Computed values

Task: estimate the r²SCAN result for polar orthorhombic (Pca21) HfO2 with Ti on 12.5% of the cation sites ((111) film at -2% biaxial strain, one quasi-random Hf28Ti4O64 cell, uniform polarization reversal through the tetragonal structure) (remark: the same calculation in r2SCAN+rVV10 missed its lab check; the tetragonal structure is distorted; real films switch at far lower fields).
Answer: intrinsic switching field from the maximum slope of the energy path, forward 8.7 MV/cm and backward intrinsic coercive field (maximum-slope estimate from the switching path) 27.1 MV/cm

Q: What does r²SCAN+rVV10 give for the etch step (*Si)2SnF2 → the surface without it + SnF2(g) (SnF2 leaving; once the site has reacted with 1 F2; Sn in place of the reacting Si atom) on fluorine-passivated Si(100)-2×1 surface with one fluorine atom on each dimer atom (1.18 nm² cell) (remark: the saddle covers only a later part of the step; the saddle may be that of another motion)?
A: The Sn···Si distance in the TS, shorter of the two bonds that break is 3.86 Å and the transition-state Sn-Si bond length, longer of the two bonds broken is 4.86 Å.

Task: estimate the r²SCAN molecular dynamics result for the recoil ejection of AlH from the surface of H-modified Al(111) (10.9 H nm⁻² added to the bare surface) (kick along the outward normal to the group AlH as a whole, which has 3 Al-Al and 3 Al-H bonds to the surface and whose Al lies 1.58 Å below the highest atom, 0.83 nm² cell at 0 K, one trajectory after a recoil of 4.123 eV) (remark: the fragment may still share charge with the slab where its flight was stopped).
Answer: change in potential energy ΔU at t = 9.92 fs 0.40 eV, change in potential energy ΔU at t = 21.53 fs 1.33 eV, change in potential energy ΔU at t = 36.63 fs 2.09 eV, change in potential energy ΔU at t = 52.77 fs 2.59 eV, change in potential energy ΔU at t = 69.83 fs 2.96 eV and change in potential energy ΔU at t = 94.53 fs 3.01 eV

Q: What does HSE give for the S_N-Ca_Al associate in wurtzite AlN in P6₃mc (charge +1, spin 1/2, about Cs symmetry, nucleus: Al with 4 N at 1.87 to 1.90 Å, 4.51 Å from the atom with the most spin, mean of 2 alike) (remark: the isotropic part lacks core polarization)?
A: The principal ²⁷Al hyperfine coupling of smallest magnitude is 0.12 MHz, the aluminum-27 A-tensor principal value ranked second by magnitude is 0.17 MHz and the aluminum-27 A-tensor principal value with the largest magnitude is 5.28 MHz.

Task: estimate the binary-encounter-Bethe (BEB) theory on G0W0 levels//ωB97X-D3(BJ) result for gaseous InCl3(OMe2) (name: trichloro(dimethyl ether)indium) (remark: not checked against measurements).
Answer: electron impact energy at maximum σ_ion 75 eV

Task: estimate the r²SCAN result for an O atom (bonded to 2 Ga and 2 Zn; to 1 Ga and 3 Zn without the defect; 3.92 Å from the defect) at an O vacancy (charge +2; the missing O was bonded to 1 Ga and 3 Zn; nearest metals Zn at 2.0 Å, Zn at 2.0 Å, Ga at 2.2 Å, Zn at 2.8 Å and Ga at 3.0 Å) in amorphous In-Ga-Zn oxide (In:Ga:Zn = 1:3:6) (remark: such values missed their lab check; a learned potential made the glass; includes a lasting rearrangement of the glass).
Answer: ¹⁷O quadrupole coupling C_Q (eQV_zz/h) 1.94 MHz and quadrupole asymmetry parameter η 0.70

Task: estimate the r²SCAN on r²SCAN+rVV10 geometries result for HfS₂(P-3m1):Nb_Hf 4.17%, 6.2×10²⁰ cm⁻³ (bulk layered crystal, periodic array of neutral dopants, at the undoped r2SCAN+rVV10 lattice, site symmetry 2/m, no spin-orbit coupling) (remark: not checked against measurements; another form is close in energy, and other methods may prefer it).
Answer: VBM shift upon doping, with host-core alignment -0.006 eV, valence-band-edge spectral weight after doping 100 %, atom-projected weight of Nb at the valence band edge E_V 0.1 %, spin splitting at the top of the valence band (E_minority − E_majority) 0.003 eV, change in CBM energy due to doping, with the host atom cores as reference -0.114 eV and conduction-band-edge spectral weight after doping 52 %

Q: What does RPBE on r²SCAN geometries give for the point defect Mo_Ru in RuSi in Pm3̄m (remark: not checked against measurements; may not be converged with the cell's size)?
A: The solution energy of Mo relative to bulk Mo and bulk Ru is 0.69 eV.

Q: What does DFT-LDA give for a parallel bilayer of WSi2N4 in AbBcBbA AbBcBbA stacking (at +2% biaxial strain, sites lettered from the bottom, anions in capitals) (remark: not checked against measurements)?
A: The energy vs. the AbBcBbA BcCaCcB stacking is 49.38 meV per unit cell and the interlayer spacing d (between the facing atomic planes) is 3.663 Å.

Task: estimate the GGA-PBEsol result for H interstitial in a TiN(001)/amorphous ZrO₂/TiN(001) stack containing 5.2 additional O per nm² (2.7 Å inside the electrode from interface 1, 8.6×10¹³ per cm²) (remark: one site in one model; its own relaxation would lower it; not checked against measurements).
Answer: defect formation energy for electrons exchanged with the electrode Fermi level, with respect to H₂ molecules 2.03 eV

Q: What does optB86b-vdW on r²SCAN geometries give for Ge diffusion via vacancies in Mo₃Si in Pm3̄n (on Mo's site, paired with a vacancy of Mo) (remark: the same calculation in r2SCAN missed its lab check; an upper bound)?
A: The activation energy of diffusion at a fixed vacancy concentration is 1.53 eV.

Q: What does HSE give for the point defect Fe_Nb in trigonal NbLiO₃ (remark: a less sure level; less sure for a partly filled d or f shell; the host's gap is unsure; this method missed its lab check)?
A: The E(4+/0) - E_VBM is 1.52 eV, the E_CBM - E(4+/0) is 3.61 eV, the E(0/2-) - E_VBM is 1.63 eV, the E_CBM - E(0/2-) is 3.50 eV, the E(2-/3-) - E_VBM is 3.98 eV and the E_CBM - E(2-/3-) is 1.15 eV.

Q: What does r²SCAN give for C on Si's site near the interface of nitrided SiO2 on 4H-SiC(11-20) (3.7 Å into the 4H-SiC from interface 1, at a site bonded to 4 C) (remark: one site in one model; the same calculation in HSE06 missed its lab check)?
A: The effective correlation energy U (negative for negative-U behavior), charge state 0 is 2.69 eV and the effective correlation energy U (negative for negative-U behavior), charge state -1 is 0.41 eV.

Q: What does HSE give for the Hᵢ-Se_S associate in 2H-MoS₂ in P6₃/mmc (2H polytype, at the measured lattice, charge -1, Cs symmetry, local vibrational mode: the 3rd highest of 3, a bend or wag of H across its bond to S)?
A: The harmonic wavenumber ν̃ is 703 cm⁻¹.

Q: What does HSE06 ΔSCF on r²SCAN geometries give for an In atom (with a share of the trapped electrons; neighbours O at 2.11, 2.23, 2.27 and 2.30 Å; nearest metal In at 2.82 Å; 4.13 Å from the defect) at interstitial H (charge -1; as a hydroxyl; nearest metals Ga at 2.5 Å, Ga at 2.6 Å, In at 2.7 Å, In at 3.2 Å and Ga at 3.2 Å) in a-InGaO (In:Ga = 1:2) (remark: not checked against measurements; a learned potential made the glass; metals trap two of the electrons, and in HSE06 such forms are almost never as stable as charge +1; without the cell's charged background, about 0.2 eV higher per unit of positive charge)?
A: The In 3d core-level binding energy shift relative to the In average in the defect-free film is -0.43 eV.

Q: What does r²SCAN give for an O atom (bonded to 2 In and 2 Zn; 3.42 Å from the defect) at an O vacancy holding two H (charge 0; as two H on metals; the missing O was bonded to 2 In and 1 Zn; nearest metals Zn at 1.9 Å, In at 2.2 Å, In at 2.4 Å, Zn at 3.2 Å and In at 3.4 Å) in a-InZnO (In:Zn = 5:1) (remark: such values missed their lab check; a learned potential made the glass; the structure isn't a minimum in HSE06)?
A: The ¹⁷O quadrupole coupling C_Q (eQV_zz/h) is 3.53 MHz and the quadrupole asymmetry parameter η is 0.14.

Q: What does rev-vdW-DF2 give for the reaction Al(C2H5)3Cl* → Al(C2H5)2Cl* + C2H5* on Al-terminated D023-ZrAl3(110) (remark: this method missed its lab check)?
A: The forward activation barrier from the adsorbed reactant is 0.47 eV.

Q: What does r²SCAN+rVV10 with HSE06 band edges give for the point defect Wᵢ in cristobalite-like GeSe₂ in I4̄2d (in the growth that favours it most, with chemical potentials relative to the elements of -1 eV for W) (remark: a lower state may be missing; an unsure finite-size correction; not checked against measurements)?
A: The formation energy at the VBM for charge state +4 is 2.34 eV and the formation energy at the VBM for charge state +3 is 1.38 eV.

Task: estimate the B3LYP-D4/C-PCM result for H₃PO₄-mediated Si–O bond scission in the SiO₂ model cluster Si(OSiH₃)(OH)₂-OSiH₃ in water (no further explicit waters, etchant at 1 mol/L, associative path) (remark: this method missed its lab check).
Answer: G(top) − G(bottom) at 25 °C for the two points that set the ωB97M-V barrier 83.8 kJ/mol

Q: What does rev-vdW-DF2 give for the NiCl₂/NiAl(110) adsorption system (Al/Ni-terminated, 7.5 CH₃/nm² preadsorbed) (0.94 nm² cell) (remark: the layer rearranges into a higher form than its reference, and a lower one may exist; the layer has a lower arrangement that the search missed)?
A: The shortest Ni-Al distance (adsorbate Ni, surface Al) is 2.35 Å, the shortest Ni_ads–Ni_surf distance is 2.43 Å, the shortest Cl-Al distance (adsorbate Cl, surface Al) is 2.46 Å, the shortest Cl-Ni distance (adsorbate Cl, surface Ni) is 2.42 Å and the max. Ni-Cl bond length (adsorbate) is 2.14 Å.

Task: estimate the r²SCAN+rVV10 result for Ru(EtCp)2 adsorbed on a free monolayer of WS2 (coverage 0.72 per nm², intact).
Answer: d_min(H_ads···S_surf), nonbonded 2.69 Å and largest change in Ru-C bond length on adsorption 0.011 Å

Task: estimate the HSE06 ΔSCF on r²SCAN+rVV10 geometries result for a C atom (bonded to O and 2 C, and to O of the surface) of intact adsorbed hexafluoroacetylacetone (enol) on clean (001)-oriented monoclinic HfO₂ surface (coverage 0.95 per nm²) (remark: not checked against measurements; the surface is metastable, as it has a lower form; at best metastable, as a reacted form is lower; a bond of the surface opens).
Answer: C 1s BE shift from the C site in an isolated Hhfac molecule coordinated to O and 2 C (adjacent non-hydrogen atoms at 1.31, 1.36 and 1.52 Å) 0.15 eV

Q: What does GGA-PBEsol give for the band of the Si-O stretch of OH bonded to Si (mixed with the bend of OH bonded to Si; motion of the slab's own bonds; the lower in wavenumber of 2 such; one mode per cell) at the reacting site before the step O-Hf(C5H5)2Cl* + H2O → O-Hf(C5H5)2(OH)* + HCl (earlier: HfCp2Cl2 binds at O-H and loses Cl as HCl) on hydroxylated α-cristobalite SiO₂(101) (single silanols, 4.9 OH/nm²) (1.6 nm² cell) (remark: not checked against measurements; rough, from few k-points)?
A: The in-plane infrared intensity I_x + I_y per cell is 68 km/mol.

Q: What does r²SCAN give for the point defect In_N in Nb₄N₃ in I4/mmm (the lowest of the inequivalent sites)?
A: The QTAIM atomic charge q(In) is -0.80 e, the μ(In) is 0 μ_B, the trace of the relaxation volume tensor is 19.5 Å³, the shortest indium-niobium distance is 2.51 Å and the shortest indium-nitrogen distance is 3.12 Å.

Q: What does HSE06 on r²SCAN geometries give for a Zn atom (bonded to 4 O; 3.72 Å from the defect) at an O vacancy holding one H (charge -1; as H on metal; the missing O was bonded to 3 In and 1 Zn; nearest metals Zn at 2.1 Å, In at 2.3 Å, In at 2.5 Å, In at 2.5 Å and In at 2.8 Å) in amorphous InGaZnO4 of low density (5.53 g/cm³) (remark: such values missed their lab check; a learned potential made the glass; it may ionize in a larger cell; metals trap two of the electrons, and in HSE06 such forms are almost never as stable as charge +1)?
A: The nuclear quadrupole coupling constant C_Q of ⁶⁷Zn is -29.2 MHz.

Q: What does ωB97M-V/SMD//B3LYP-D4 give for the cleavage of the Si–N bond in the cluster model Si(OSiH₃)(NH₂)₂–NHSiH₃ of silicon oxynitride by HF with HCl in water (3 further explicit waters, etchant at 1 mol/L, its parts already together, associative path) (remark: this method missed its lab check; the change with temperature is unreliable; probably overstates the barrier, as another protonated group would leave first; ωB97M-V's Si-N barriers are far below those from measured etch rates)?
A: The free energy of activation ΔG_act (80 °C, max. rise from reactants or any prior minimum) is 35.6 kJ/mol and the common logarithm of the transition-state theory (TST) rate per bond per second with 1 molar pre-associated etchant at 80 °C is 7.6.

Q: What does DD-r²SCAN give for the point defect Sn_P in cubic GaP (net spin 2 μB at charge +1 and 1 μB at charge 0) (remark: the spin is unsure; from an extrapolated curve; such barriers missed their lab check, and real ones can be far lower)?
A: The classical hole-capture energy barrier from the crossing of the configuration-coordinate curves, initial charge 0 is 0.03 eV.

Task: estimate the r²SCAN+rVV10 result for a surface O atom (bonded to 2 Al, and to Co of the adsorbate; accepting an H bond from O; 0.1 Å below the adsorbate-free surface's top heavy atom) beside the adsorbed product of the step O-H* + CoCp2 → O-Co(C5H5)* + CpH on hydroxyl-covered (0001) face of alpha-Al₂O₃ bearing 15.3 bridged OH groups per square nanometre (coverage 0.73 per nm²) (remark: the program warned about the relaxation's electronic state; the product may have lower forms).
Answer: O-Al bond length (min) 1.77 Å, largest bonded O–Al distance 1.85 Å, bond length between surface O and adsorbate Co 1.90 Å and hydrogen-bond distance to the H of the donor O–H group 2.13 Å

Task: estimate the r²SCAN result for SiC in F4̄3m (in compression along [100], other stresses relaxed).
Answer: relative volume change at 12% compressive strain -5.2 %, relative volume change at 14% compressive strain -6.0 %, relative volume change at 16% compressive strain -6.9 %, relative volume change at 18% compressive strain -7.8 %, relative volume change at 20% compressive strain -8.8 % and relative volume change at 22% compressive strain -9.8 %

Q: What does ωB97X-D3(BJ) give for gaseous Hf(NHSiH2NHSiH2(cyclo[CHCHCHCHCH]))CpCl2?
A: The μ is 2.97 D.

Task: estimate the r²SCAN ΔSCF on r²SCAN+rVV10 geometries result for a C atom (in C9H24N3Zr; bonded to 3 H and N; one of 3 alike) of the adsorbed product of the step O-H* + Zr(NEtMe)4 → O-Zr(NEtMe)3* + HNEtMe on surface-hydroxylated m-ZrO₂(001) (7.5 OH_br/nm²) (coverage 0.93 per nm²) (remark: its lab check passed, but had no case like this; the product may have lower forms).
Answer: BE(C 1s) relative to E_vac of the surface prior to adsorption (single-line experimental calibration) 290.16 eV

Q: What does CCSD(T)//ωB97X-D3(BJ) give for the reaction MoF₂Cl₄(g) + e⁻ → MoFCl₄⁺(g) + F(g) + 2e⁻ (remark: not checked against measurements; some of this molecule's thresholds have a large triples correction)?
A: The minimum energy thermochemically required for the reaction at 0 K is 12.18 eV.